DFT results

gaseous AlFI⁻, singlet, anion of: fluoroiodoaluminium by ωB97X-D3(BJ) => Al–F separation 1.715 angstrom, Al–I separation 2.753 angstrom, F–Al–I angle 97 °